Simulation summary

Q: What does HSE give for Ge-site W in non-crystalline Ge0.3333O0.6667 (site-to-site average) (remark: this method failed its lab check; a learned potential made the glass)?
A: The effective correlation energy U for charge state +1 is 0.45 eV and the effective correlation energy U for charge state 0 is 1.55 eV.

Task: estimate the HSE result for La-site Zr in non-crystalline La0.2Al0.2O0.6 (site-to-site average) (remark: this method failed its lab check; a learned potential made the glass).
Answer: effective correlation energy U for charge state 0 0.20 eV

Task: estimate the HSE result for Y-site Au in non-crystalline Y0.4O0.6 (site-to-site average) (remark: this method failed its lab check; a learned potential made the glass; only 3 of 6 sites gave a value).
Answer: effective correlation energy U for charge state 0 1.63 eV

Task: estimate the HSE result for Hf-site Co in non-crystalline Al0.25Hf0.125O0.625 (site-to-site average) (remark: this method failed its lab check; a learned potential made the glass; only 1 of 6 sites gave a value).
Answer: effective correlation energy U for charge state -1 1.45 eV

Task: estimate the HSE result for an O vacancy in non-crystalline Hf0.3333O0.6667 (site-to-site average) (remark: this method failed its lab check; a learned potential made the glass).
Answer: effective correlation energy U for charge state +1 -0.28 eV, effective correlation energy U for charge state 0 0.80 eV and effective correlation energy U for charge state -1 -0.01 eV

Q: What does HSE give for an O vacancy in non-crystalline Sc0.4O0.6 (site-to-site average) (remark: this method failed its lab check; a learned potential made the glass)?
A: The effective correlation energy U for charge state +1 is 0.11 eV, the effective correlation energy U for charge state 0 is 0.75 eV and the effective correlation energy U for charge state -1 is 0.26 eV.

Task: estimate the HSE result for Ga-site Au in non-crystalline Ga0.4O0.6 (site-to-site average) (remark: this method failed its lab check; a learned potential made the glass).
Answer: effective correlation energy U for charge state -1 0.05 eV

Q: What does HSE give for Ni in an interstitial position in non-crystalline In0.1429Ga0.1429Zn0.1429O0.5714 (site-to-site average) (remark: this method failed its lab check; a learned potential made the glass)?
A: The effective correlation energy U for charge state +2 is 2.03 eV.

Task: estimate the HSE result for interstitial O in amorphous SnO2 (mean over sites) (remark: this method failed its lab check; a learned potential made the glass).
Answer: effective correlation energy U for charge state 0 0.92 eV and effective correlation energy U for charge state -1 -0.83 eV

Task: estimate the HSE result for Cu in an interstitial position in non-crystalline Hf0.1667Si0.1667O0.6667 (site-to-site average) (remark: this method failed its lab check; a learned potential made the glass).
Answer: effective correlation energy U for charge state +1 3.45 eV and effective correlation energy U for charge state 0 -0.90 eV

Task: estimate the HSE result for O-site Cl in non-crystalline Nb0.2857O0.7143 (site-to-site average) (remark: this method failed its lab check; a learned potential made the glass).
Answer: effective correlation energy U for charge state 0 0.16 eV

Task: estimate the HSE result for Al-site Nb in non-crystalline Al0.25Si0.125O0.625 (site-to-site average) (remark: this method failed its lab check; a learned potential made the glass; HSE06 spreads holes too much in silica).
Answer: effective correlation energy U for charge state +1 1.40 eV and effective correlation energy U for charge state 0 0.89 eV